compound  space group  system  theory  remark  cell volume per atom [A^3/atom]
Mn2CoSn  F-43m  (111) plane strained biaxially by +1%  PBEsol  doubtful  13
Ge2Sn2Si3C  Amm2  -  HSE06  -  21